Compound & Case & Functional & Remark & Bader charge of the Zr atom [e] & Total Bader charge of the ligands [e] & Outward displacement of the Zr atom [Å] & Length of the Zr atom's shortest bond to the surface [Å] & Number of the Zr atom's remaining bonds to the surface \\
\hline
bare monoclinic ZrO2(-111) & top Zr atom (originally bonded to 6 O) carrying 2 OiPr (the surface has 2 H on its O atoms), 1.33 nm² cell & r2SCAN+rVV10 & - & 2.67 & -1.40 & -0.03 & 2.01 & 5 \\
amorphous ZrF4 (a-ZrF4) & top Zr atom (originally bonded to 6 F) carrying 4 C2H5 (the surface has 4 F fewer), surface area of 1.39 nm² per cell & r2SCAN+rVV10 & one site of one small amorphous model & 2.33 & -1.72 & 0.71 & 2.13 & 2 \\
β-ZrF4(-111) slab & top Zr atom (originally bonded to 6 F) carrying 4 NMe2 (the surface has 4 F fewer), surface area of 1.80 nm² per cell & r2SCAN+rVV10 & a state may be metastable & 2.47 & -2.00 & 1.32 & 2.31 & 2 \\